Simulation summary

K₂NaTlAs₂ (potassium sodium thallium arsenide) (Ibam)
functional: r2SCAN+rVV10
number of electrons in occupied 3p states per K atom: 6.0
centre of gravity of the occupied K 3p states with respect to the top of the valence band: -14.63 eV
number of electrons in occupied 6s states per Tl atom: 1.3
centre of gravity of the occupied Tl 6s states with respect to the top of the valence band: -6.29 eV
number of electrons in occupied 6p states per Tl atom: 1.8
number of electrons in occupied 4s states per As atom: 1.7

intermetallic La₂Ag (I4/mmm)
functional: r2SCAN
number of electrons in occupied 5d states per La atom: 2.3
La 5d-band center vs. EF (occupied states): -1.21 eV
number of electrons in occupied 4f states per La atom: 0.1
La 4f-band center vs. EF (occupied states): -1.00 eV
number of electrons in occupied 4d states per Ag atom: 9.7
Ag 4d-band center vs. EF (occupied states): -5.04 eV

intermetallic Y₄Ni₁₀Ga₂₁ (C2/m)
functional: r2SCAN
number of electrons in occupied 4p states per Ga atom: 2.2
Ga 4p-band center vs. EF (occupied states): -3.82 eV

Ba2MgAg4Sn3 (P-4m2)
functional: r2SCAN
number of electrons in occupied 5p states per Sn atom: 3.6
Sn 5p-band center vs. EF (occupied states): -2.07 eV

Dy₂FeC₄ (dysprosium iron carbide) (Ibam)
functional: r2SCAN
number of electrons in occupied 5d states per Dy atom: 1.9
Dy 5d-band center vs. EF (occupied states): -3.78 eV
number of electrons in occupied 3d states per Fe atom: 6.8
Fe 3d-band center vs. EF (occupied states): -2.10 eV
number of electrons in occupied 2p states per C atom: 3.2
C 2p-band center vs. EF (occupied states): -4.75 eV

Mn₃ReO₆ (manganese rhenium oxide) (P1)
functional: r2SCAN+U
number of electrons in occupied 3d states per Mn atom: 5.2
Mn 3d-band center vs. EF (occupied states): -3.67 eV
number of electrons in occupied 5d states per Re atom: 4.1
Re 5d-band center vs. EF (occupied states): -6.05 eV
number of electrons in occupied 2p states per O atom: 5.1
O 2p-band center vs. EF (occupied states): -5.02 eV

BaTaS₃ (barium tantalum sulfide) (Pnma)
functional: r2SCAN
number of electrons in occupied 5p states per Ba atom: 6.0
Ba 5p-band center vs. EF (occupied states): -13.83 eV
number of electrons in occupied 5d states per Ta atom: 3.9
number of electrons in occupied 3p states per S atom: 4.9
S 3p-band center vs. EF (occupied states): -4.04 eV

RbFe(SO₄)₂ (C2/m)
functional: r2SCAN+U
number of electrons in occupied 4p states per Rb atom: 6.0
centre of gravity of the occupied Rb 4p states with respect to the top of the valence band: -7.88 eV
number of electrons in occupied 3d states per Fe atom: 5.6
centre of gravity of the occupied Fe 3d states with respect to the top of the valence band: -5.89 eV
number of electrons in occupied 3p states per S atom: 1.2
centre of gravity of the occupied S 3p states with respect to the top of the valence band: -6.09 eV

intermetallic IrPd₄Zn₅ (P4/mmm)
functional: r2SCAN
number of electrons in occupied 5d states per Ir atom: 8.5
Ir 5d-band center vs. EF (occupied states): -2.41 eV
number of electrons in occupied 4d states per Pd atom: 9.6
Pd 4d-band center vs. EF (occupied states): -3.36 eV
number of electrons in occupied 3d states per Zn atom: 10
Zn 3d-band center vs. EF (occupied states): -7.39 eV

K₃PbCd₂F₉ (potassium lead cadmium fluoride) (P3̄m1)
functional: r2SCAN
number of electrons in occupied 4d states per Cd atom: 9.9
centre of gravity of the occupied Cd 4d states with respect to the top of the valence band: -6.13 eV
number of electrons in occupied 2p states per F atom: 5.8
centre of gravity of the occupied F 2p states with respect to the top of the valence band: -2.98 eV

dichromium pentoxide (Cmcm)
functional: r2SCAN+U+rVV10
number of electrons in occupied 3d states per Cr atom: 3.9
centre of gravity of the occupied Cr 3d states with respect to the top of the valence band: -4.05 eV
number of electrons in occupied 2p states per O atom: 4.6
centre of gravity of the occupied O 2p states with respect to the top of the valence band: -3.54 eV

intermetallic Ta₂AuZn (P4mm)
functional: r2SCAN
number of electrons in occupied 5d states per Ta atom: 4.2
Ta 5d-band center vs. EF (occupied states): -2.10 eV
number of electrons in occupied 5d states per Au atom: 9.6
Au 5d-band center vs. EF (occupied states): -5.31 eV
number of electrons in occupied 3d states per Zn atom: 9.9
Zn 3d-band center vs. EF (occupied states): -7.60 eV

C24H22Cl2CoN6O2 (P-1)
functional: r2SCAN+rVV10
number of electrons in occupied 2p states per N atom: 3.6
centre of gravity of the occupied N 2p states with respect to the top of the valence band: -5.41 eV
number of electrons in occupied 1s states per H atom: 0.7
centre of gravity of the occupied H 1s states with respect to the top of the valence band: -6.71 eV
number of electrons in occupied 3p states per Cl atom: 5.7
centre of gravity of the occupied Cl 3p states with respect to the top of the valence band: -2.14 eV

Ba₂Mg₂As₂O (C2/m)
functional: r2SCAN
number of electrons in occupied 5p states per Ba atom: 6.0
centre of gravity of the occupied Ba 5p states with respect to the top of the valence band: -13.04 eV
number of electrons in occupied 4s states per As atom: 1.8
centre of gravity of the occupied As 4s states with respect to the top of the valence band: -9.38 eV
number of electrons in occupied 4p states per As atom: 4.9
centre of gravity of the occupied As 4p states with respect to the top of the valence band: -1.25 eV

intermetallic La₆Au₅Sn (Cmmm)
functional: r2SCAN
number of electrons in occupied 5d states per La atom: 2.2
La 5d-band center vs. EF (occupied states): -2.41 eV
number of electrons in occupied 4f states per La atom: 0.2
La 4f-band center vs. EF (occupied states): -1.94 eV
number of electrons in occupied 5d states per Au atom: 9.6
Au 5d-band center vs. EF (occupied states): -4.86 eV

PdAuSn4 (P21/c)
functional: r2SCAN
number of electrons in occupied 5p states per Sn atom: 2.5
Sn 5p-band center vs. EF (occupied states): -3.13 eV

Sr₃Cu₂O₄F₂ (I4/mmm)
functional: r2SCAN+U
number of electrons in occupied 3d states per Cu atom: 9.2
centre of gravity of the occupied Cu 3d states with respect to the top of the valence band: -3.90 eV
number of electrons in occupied 2p states per O atom: 5.3
centre of gravity of the occupied O 2p states with respect to the top of the valence band: -2.45 eV
number of electrons in occupied 2p states per F atom: 5.8
centre of gravity of the occupied F 2p states with respect to the top of the valence band: -4.65 eV

La₃Pd₃Ge (lanthanum palladium germanide) (Imm2)
functional: r2SCAN
number of electrons in occupied 4s states per Ge atom: 1.4
Ge 4s-band center vs. EF (occupied states): -8.46 eV
number of electrons in occupied 4p states per Ge atom: 2.9
Ge 4p-band center vs. EF (occupied states): -2.30 eV

BiNpBr₆ (bismuth neptunium bromide) (C2/m)
functional: r2SCAN+rVV10
number of electrons in occupied 4p states per Br atom: 5.3
centre of gravity of the occupied Br 4p states with respect to the top of the valence band: -2.96 eV

Ni6PtSb (P-6m2)
functional: r2SCAN
number of electrons in occupied 3d states per Ni atom: 8.9
Ni 3d-band center vs. EF (occupied states): -2.01 eV
number of electrons in occupied 5d states per Pt atom: 9.0
Pt 5d-band center vs. EF (occupied states): -3.83 eV
number of electrons in occupied 5s states per Sb atom: 1.6
Sb 5s-band center vs. EF (occupied states): -11.02 eV

V₁₂PtSi₃ (vanadium platinum silicide) (Pmmm)
functional: r2SCAN
number of electrons in occupied 3d states per V atom: 4.0
V 3d-band center vs. EF (occupied states): -1.64 eV
number of electrons in occupied 5d states per Pt atom: 8.7
Pt 5d-band center vs. EF (occupied states): -5.08 eV
number of electrons in occupied 3p states per Si atom: 3.2
Si 3p-band center vs. EF (occupied states): -3.62 eV

Cs2PaPuS4 (P2/m)
functional: r2SCAN+rVV10
number of electrons in occupied 5p states per Cs atom: 5.9
Cs 5p-band center vs. EF (occupied states): -10.44 eV
number of electrons in occupied 6d states per Pa atom: 2.5
number of electrons in occupied 5f states per Pa atom: 1.8
Pa 5f-band center vs. EF (occupied states): -1.54 eV
number of electrons in occupied 6d states per Pu atom: 1.9

intermetallic YScNiIr (F4̄3m)
functional: r2SCAN
number of electrons in occupied 5d states per Ir atom: 8.1
Ir 5d-band center vs. EF (occupied states): -2.94 eV

tetragonal Ruddlesden-Popper Sr₃Hf₂O₇
functional: r2SCAN
number of electrons in occupied 5d states per Hf atom: 1.8
centre of gravity of the occupied Hf 5d states with respect to the top of the valence band: -2.94 eV
number of electrons in occupied 2p states per O atom: 5.1
centre of gravity of the occupied O 2p states with respect to the top of the valence band: -1.74 eV

BaRhSi (barium rhodium silicide) (P4/nmm)
functional: r2SCAN+rVV10
number of electrons in occupied 5p states per Ba atom: 6.0
Ba 5p-band center vs. EF (occupied states): -14.09 eV
number of electrons in occupied 4d states per Rh atom: 8.4
Rh 4d-band center vs. EF (occupied states): -3.26 eV
number of electrons in occupied 3p states per Si atom: 3.1
Si 3p-band center vs. EF (occupied states): -3.07 eV

Sc₄Sb₂AsSe (P2/m)
functional: r2SCAN
number of electrons in occupied 3d states per Sc atom: 1.8
Sc 3d-band center vs. EF (occupied states): -2.87 eV
number of electrons in occupied 5s states per Sb atom: 1.6
Sb 5s-band center vs. EF (occupied states): -9.78 eV
number of electrons in occupied 5p states per Sb atom: 4.0
Sb 5p-band center vs. EF (occupied states): -2.86 eV

CeHTe (P6̄m2)
functional: r2SCAN
number of electrons in occupied 5d states per Ce atom: 2.0
number of electrons in occupied 4f states per Ce atom: 1.2
centre of gravity of the occupied Ce 4f states with respect to the top of the valence band: -0.29 eV
number of electrons in occupied 1s states per H atom: 1.2
centre of gravity of the occupied H 1s states with respect to the top of the valence band: -3.43 eV
number of electrons in occupied 5s states per Te atom: 1.6

intermetallic Sr₂Pt₄AgIn₃ (P4̄m2)
functional: r2SCAN
number of electrons in occupied 5d states per Pt atom: 9.2
Pt 5d-band center vs. EF (occupied states): -2.97 eV
number of electrons in occupied 4d states per Ag atom: 9.8
Ag 4d-band center vs. EF (occupied states): -4.78 eV
number of electrons in occupied 5s states per In atom: 1.4
In 5s-band center vs. EF (occupied states): -5.86 eV

La₂Pd₄CuGe₃ (lanthanum palladium copper germanide) (P4̄m2)
functional: r2SCAN
number of electrons in occupied 5d states per La atom: 2.1
La 5d-band center vs. EF (occupied states): -2.44 eV
number of electrons in occupied 4f states per La atom: 0.2
La 4f-band center vs. EF (occupied states): -1.97 eV
number of electrons in occupied 4d states per Pd atom: 9.2
Pd 4d-band center vs. EF (occupied states): -3.51 eV

Sn₃AsSe₆ (P2₁/m)
functional: r2SCAN+rVV10
number of electrons in occupied 4p states per Se atom: 4.4
Se 4p-band center vs. EF (occupied states): -3.19 eV

TiW (I4/mmm)
functional: r2SCAN
number of electrons in occupied 3d states per Ti atom: 2.9
Ti 3d-band center vs. EF (occupied states): -1.31 eV
number of electrons in occupied 5d states per W atom: 5.1
W 5d-band center vs. EF (occupied states): -2.13 eV

Pd2PtSn8 (P-1)
functional: r2SCAN
number of electrons in occupied 4d states per Pd atom: 9.3
Pd 4d-band center vs. EF (occupied states): -3.71 eV
number of electrons in occupied 5d states per Pt atom: 9.0
Pt 5d-band center vs. EF (occupied states): -3.81 eV
number of electrons in occupied 5s states per Sn atom: 1.5
Sn 5s-band center vs. EF (occupied states): -7.11 eV